DFT results

| Compound | Space group | Method | Result |
|---|---|---|---|
| Hg1 I3 Pu1 | P-1 | r²SCAN+rVV10 shifted to the HSE06 gap | computed absorption threshold measured from the band-gap energy 0.04 eV; direct-transition absorption onset at α = 10 × 10⁴ cm⁻¹ 3.56 eV; direct-transition absorption coefficient α(589 nm) 3.6 per μm; ideal PCE at 0.5 μm absorber thickness (direct transitions only) 25.0 % |
| LaRh3Sn2 | Imma | DFT (r2SCAN) | R(450 nm) 42 %; R(550 nm) 48 %; R(633 nm) 58 %; R(650 nm) 59 % |